{"compound": "surface-bound SiH3N(C(CH3)(NCH(CH3)2))(CH(CH3)2) on the Cu(111) slab", "method": "detailed balance with unit sticking on r2SCAN+rVV10//rev-vdW-DF2", "remark": "the same calculation in rev-vdW-DF2 missed its lab check on binding energies; a lower, chelated state may have been missed", "log10 of the desorption rate constant in s⁻¹ (200 °C)": 3.1, "log10 of the desorption rate constant in s⁻¹ (300 °C)": 6.0, "log10 of the desorption rate constant in s⁻¹ (400 °C)": 7.9}
{"compound": "addition channel of the gas-phase RuOF4 + NH3 reaction leading to Ru(NH2)(OH)F4", "method": "PW6B95-D3(BJ)//ωB97X-D3(BJ)", "remark": "not checked against measurements; spin-contaminated", "reaction enthalpy at 298 K [kJ/mol]": -24.9}
{"compound": "F/Si(100) at a coverage of 13.5 atoms/nm² (starting from the clean p(2×2) buckled-dimer surface)", "system": "one impact of a neutral 25 eV Cl atom, incident along the normal, aimed at a point 0.1 Å from the highest Si atom, on a line that passes 1.30 Å from F 0.8 Å above the top and 1.50 Å from F 0.6 Å above the top, slab at 0 K, at the moment of the greatest force on the projectile", "method": "r²SCAN", "remark": "not checked against measurements; one trajectory, not a mean", "potential energy (relative to the slab at rest and the projectile far away) [eV]": 13.07}
{"compound": "α-quartz GeO2", "space_group": "P3121", "system": "P on Ge's site next to Y on Ge's site, charge +1, spin 1/2, about C1 symmetry, nucleus: O with 1 Ge at 1.71 Å and 1 Y at 2.06 Å, 2.87 Å from the atom with the most spin", "method": "HSE06", "remark": "a lower, rearranged state exists", "isotropic ¹⁷O hyperfine coupling a [MHz]": -9.58, "axial ¹⁷O hyperfine coupling b (A∥ = a + 2b) [MHz]": -7.62, "quadrupole coupling eQVzz/h of ¹⁷O [MHz]": -5.76, "field-gradient asymmetry η": 0.19, "net spin on the atom (in its Voronoi cell) [electrons]": 0.043, "net s spin on the atom (in its PAW sphere) [electrons]": 0.001}
{"compound": "amorphous In-Zn oxide (In:Zn = 1:1)", "system": "In atom (neighbours O at 2.04, 2.08, 2.09 and 2.16 Å; nearest metal Zn at 3.06 Å; 2.76 Å from the defect) at interstitial H (charge +1; as a hydroxyl; nearest metals In at 2.6 Å, In at 2.6 Å, In at 2.8 Å, Zn at 2.9 Å and Zn at 3.1 Å)", "method": "LAK ΔSCF on r2SCAN geometries", "remark": "not checked against measurements; a learned potential made the glass; without the cell's charged background, about 0.2 eV higher per unit of positive charge", "core-level In 3d binding-energy shift (relative to its element's mean in the defect-free film) [eV]": 0.47}
{"compound": "amorphous mixed oxide of indium, gallium and zinc in the atomic proportions 1:4:1", "system": "O atom (bonded to 2 Ga and 2 Zn; 3.76 Å from the defect) at interstitial H (charge +1; as a hydroxyl; nearest metals Zn at 2.5 Å, Ga at 2.5 Å, Ga at 2.6 Å, Zn at 2.6 Å and Ga at 2.7 Å)", "method": "HSE06 on r2SCAN geometries", "remark": "such values missed their lab check; a learned potential made the glass", "quadrupole coupling C_Q of ¹⁷O [MHz]": -2.05}
{"compound": "(O2)_i in a-GaZnO (Ga:Zn = 1:2)", "system": "mean over sites beside voids", "method": "HSE06 (relaxed in HSE06)", "remark": "a learned potential made the glass; not checked against measurements; it may sooner change its charge at most sites; a lower hop is often missed; one hop doesn't show how mobile it is; the sites that gave a value needn't be typical", "lowest single-hop barrier (charge 0, O2 moves to another place) [eV]": 1.51}
{"compound": "palladium cluster containing 6 atoms, supported on platinum(111)", "system": "unreacted with the surface", "method": "r2SCAN+rVV10", "remark": "this method missed its lab check; the program warned about an electronic state", "energy of the heaped or upright form less the flat-lying form [eV]": 0.84}
{"compound": "protolytic elimination of HF from HfCl3F + HCl to form HfCl4 in the gas phase", "method": "PW6B95-D3(BJ)//ωB97X-D3(BJ)", "remark": "the same calculation in ωB97M-V missed its lab check on transition metals' reaction enthalpies", "reaction enthalpy at 298 K [kJ/mol]": 20.7}
{"compound": "single Se atom on freestanding graphene with a pore formed by removing one C₆ ring and replacing the 6 edge atoms with O", "system": "at the transition state for passing through", "method": "r2SCAN+rVV10", "net spin moment [μB]": 2}
{"compound": "polar Pca2₁ HfO2 containing Pr on 12.5% of cation sites together with compensating O-site vacancies on 3.12% of O sites", "system": "stress-free, one quasi-random Hf28Pr4O62 cell, uniform polarization reversal through the tetragonal structure", "method": "r2SCAN+rVV10", "remark": "not checked against measurements; the polar phase is strongly distorted; the tetragonal structure is distorted; the reversed state isn't stable", "barrier to reach the tetragonal phase [meV per formula unit]": 22.0}
{"compound": "clean Ir(111)", "system": "ordered monolayer of the thiol C6H6S (R-SH → RS* + ½ H2, R = phenyl), 5.24 molecules per nm², 2 per cell", "method": "optB88-vdW on rev-vdW-DF2 geometries", "remark": "not checked against measurements; noisy by about 0.05 eV", "work function of the uncoated surface [eV]": 5.78}
{"compound": "α-cristobalite SiO2(101) slab bearing 4.9 single silanols (≡Si-OH) per square nanometer of surface", "system": "band of the Si-O stretch of OH bonded to Si (mixed with the motion of the slab's own bonds; the higher in wavenumber of 2 such; one mode per cell) at the reacting site after the step O-HfCl3* + iPrOH → O-HfCl2(OiPr)* + HCl (earlier: HfCl4 binds at O-H and loses Cl as HCl), 1.6 nm² cell", "method": "PBEsol", "remark": "such values missed their lab check in r2SCAN+rVV10; another conformer than in r2SCAN+rVV10; the product may have lower forms", "harmonic wavenumber [cm-1]": 970}
{"compound": "parallel bilayer of WSi2N4 in AbBcBbA AbBcBbA stacking", "system": "at -2% biaxial strain, sites lettered from the bottom, anions in capitals", "method": "rev-vdW-DF2", "remark": "not checked against measurements", "energy relative to AbBcBbA BcCaCcB stacking [meV per unit cell]": 50.69, "interlayer spacing between the facing atomic planes [Å]": 3.438}
{"compound": "rocksalt-structured AlN with 4.17% of its cation sites taken by Be and 4.17% by Ti", "system": "stress-free, one quasi-random Al44Be2Ti2N48 cell", "method": "LDA", "remark": "the same calculation in r2SCAN+rVV10 missed its lab check", "energy relative to the wurtzite phase [meV per formula unit]": 182.3}
{"compound": "wurtzite AlN", "space_group": "P6_3mc, No. 186", "system": "S_N–Mg_Al, charge +1, spin 1/2, about Cs symmetry, nucleus: N with 4 Al at 1.87 to 1.90 Å, 2.92 Å from the atom with the most spin, mean of 2 alike", "method": "r2SCAN on HSE06 geometries", "quadrupole coupling eQVzz/h of ¹⁴N [MHz]": 0.16, "net spin on the atom (in its Voronoi cell) [electrons]": 0.049}